DFT results

Crystal, Space group, Case, Theory, Surface energy σ [J/m2]
SrMg2O3, Immm, (103) surface, DFT (r2SCAN), 1.28